{"formula": "IrCoAl2", "sg": "#123", "xc": "SevenNet-0 (machine-learned potential)", "formation enthalpy [eV per atom]": -0.80}